{"formula": "O", "sg": "Cmme", "xc": "HSE06+D3(BJ)", "remark": "doubtful: it relaxed to a cell whose proportions differ from the given one's by over 8%", "relative energy vs. the C2/m polymorph [meV atom⁻¹]": 402.9}
{"formula": "Ag2 Al1 H5", "sg": "P4/mmm", "xc": "HSE", "theoretical minimum vertical band gap [eV]": 0.435, "hole effective mass (harmonic mean over directions) [m0]": 0.402}
{"formula": "Sr4Se3", "sg": "R-3m", "xc": "PET-OMat-S (machine-learned potential)", "lowest optical phonon frequency at Γ (imaginary shown as negative) [cm^-1]": 38.78}
{"formula": "ordered AgIn0.25Ga0.25Al0.5S2", "sg": "Amm2", "xc": "GGA-PBEsol", "remark": "doubtful", "hole effective mass (harmonic mean over directions) [m0]": 0.424}